First-principles data

formula  case  theory  Bader charge on a single Zr atom at 3.8 Å from the defect centre [e]  Bader charge on a single Zr atom at 4.4 Å from the defect centre [e]  Bader charge on a single O atom at 4.9 Å from the defect centre [e]  Bader charge on a single O atom at 5.2 Å from the defect centre [e]  Bader charge on a single Zr atom at 5.7 Å from the defect centre [e]
baddeleyite (zirconium dioxide)  Hf(Zr)-V(O) pair, defect charge +2, O site with CN = 3, host d(O–Zr) = 2.05–2.16 Å  r2SCAN  2.66  2.67  -1.34  -1.33  2.67